TiTa6W (Pm-3), Mn-on-Ti substitution, 1 of 4 replaced; PBEsol; density of states within about 0.4 eV of the Fermi level: 1.034 states/eV per atom; spin polarisation near the Fermi level: -0.98 %; net spin moment of the cell: 2.741 μB; largest spin moment on one atom: 2.169 μB
Zr2TiO4 (Fmmm); v2-sregTM; density of states within about 0.4 eV of the Fermi level: 0.343 states/eV per atom
CaZnGe (P63/mmc); BEEF-vdW (remark: doubtful: it includes the strain energy of another functional's geometry); formation energy: -0.51 eV/atom
AlTiSiN (P63mc); r2SCAN; lattice constant a: 2.830 Å; lattice constant c: 13.84 Å; density: 4.045 g/cm³; mean distance to the nearest neighbour: 2.198 Å; shortest distance between two atoms: 1.899 Å
NiAuSn4 (P21/c), (001) surface, 13.2 Å film; SevenNet-l3i5 (machine-learned potential); surface energy: 0.22 J/m2
(001)-oriented SrCaInN surface (Cmcm), 14.8-Å-thick slab; HSE06; density of states within about 0.2 eV of the Fermi level: 0.251 states/eV per atom
GaAl4As5 (I-4m2); PBEsol (remark: without LO-TO splitting); highest zone-center phonon frequency: 386 cm-1
PdTl2 (I4/mcm), Pt-on-Pd substitution, 1 of 8 replaced; BEEF-vdW (remark: doubtful: it includes the strain energy of another functional's geometry); substitution energy: 0.23 eV
CoGa2 (I4/mmm), (100) surface, 5.9 Å film; PBEsol; surface energy: 1.45 J/m2
Li6Ce2Bi3As (Cm); PBEsol; density: 6.561 g/cm³; mean distance to the nearest neighbour: 2.764 Å; lattice constant a: 16.49 Å; lattice constant b: 4.541 Å; lattice constant c: 7.868 Å; β of the conventional cell: 118.4 °
Ti10Ge3Si3 (Amm2); SCAN+rVV10; density of states within about 0.4 eV of the Fermi level: 0.660 states/eV per atom
(100)-oriented YNi2Zn4 surface (I4/mmm), 9.5-Å-thick slab; r2SCAN; density of states within about 0.2 eV of the Fermi level: 0.498 states/eV per atom
Ni2AgSi (P4/mmm); rev-vdW-DF2 (remark: doubtful: it includes the strain energy of another functional's geometry); formation energy: -0.26 eV/atom
Cd2Hg2STe3 (Cm), (010) surface, 6.7 Å film; PBEsol; electron affinity: 4.19 eV
(110)-oriented Ti3TaIn2 surface (P4/mmm), 9.3-Å-thick slab; PBEsol; theoretical band gap: 0.00 eV
MgCd2Zn3Te6 (Pm), P-on-Te substitution (site 3 of 6), 1 of 12 replaced; HSE06; theoretical widest gap near the Fermi level: 1.939 eV; theoretical gap between filled and empty levels: 0.000 eV
(10-11)-oriented UBi2O6 surface (P-3m1), 9.5-Å-thick slab; HISS; theoretical band gap: 3.73 eV
CrGaSe3 (P21/m); HISS; mean electron effective mass: 1.20 m_e
(10-11)-oriented Li6UO6 surface (R-3m), 10.3-Å-thick slab; r²SCAN+SOC; ionization energy: 4.66 eV
(101)-oriented RuNi4Al5 surface (P4/m), 10.7-Å-thick slab; PBEsol; surface energy: 2.41 J/m2
V18CuNi2P3 (P3); HSE06 (remark: doubtful: it includes the strain energy of another functional's geometry); formation energy: -0.40 eV/atom
Al2SiSe (I-42d); PBEsol; theoretical band gap: 1.07 eV
HfZrCSb (P-3m1); MACE-MPA-0 (machine-learned potential) (remark: without LO-TO splitting); highest zone-center phonon frequency: 455 cm-1
zinc-blende BP (F-43m), Cu substituting for B, 1 in 27; LDA; net spin moment of the cell: 0.016 μB; largest spin moment on one atom: 0.003 μB
HfZrMoZn (F-43m), neutral Hf vacancy, 32-atom cell; HSE06; density of states within about 0.4 eV of the Fermi level: 0.636 states/eV per atom
PbSnSTe (P21/m); PET-OMAD-S (machine-learned potential); formation energy: -0.40 eV/atom
Cs2AuH5 (I4mm), Ba-on-Cs substitution, 1 of 8 replaced; PBEsol (remark: doubtful: the moment doesn't fit the electron count, so bands are partly filled on this k-mesh); net spin moment of the cell: 0.550 μB; largest spin moment on one atom: 0.029 μB
(110)-oriented Sr2InSn surface (Fm-3m), 5.6-Å-thick slab; HSE06; work function: 2.80 eV
IrCoGa2 (P4/mmm); OFR2; density of states within about 0.2 eV of the Fermi level: 0.318 states/eV per atom; mean Fermi velocity: 5.175 10⁵ m/s; spin polarisation near the Fermi level: 41.83 %; largest spin moment on one atom: 0.623 μB
Ni4Zn, (110) slab, around 12 Å thick, {210} surface in the parent cubic setting, substitutional Pt on the outermost Ni sites; HISS (remark: doubtful); work function: 4.75 eV
(001)-oriented Y2Hf2N3 surface (C2/m), 5.5-Å-thick slab; HSE06; theoretical band gap: 0.00 eV
AlB5N6 (C2), Ge-on-B substitution (site 2 of 3), 1 of 20 replaced; PBEsol (remark: doubtful: the cell isn't fully relaxed); substitution energy: 5.66 eV